Calculated properties

According to PBE0-D3(BJ)//ωB97X-D3(BJ), the gas-phase ion-pair formation e⁻ + Ta(NtBu)H2 → Ta(NtBu)H⁺ + H⁻ + e⁻ (remark: not checked against measurements) has a thermodynamic threshold energy at 0 K of 9.16 eV.

According to r²SCAN-D4//ωB97X-D3(BJ), the gas-phase dissociative electron attachment e⁻ + GaFBr2 → GaBr2⁻ + F (remark: not checked against measurements) has a thermodynamic threshold energy at 0 K of 2.05 eV.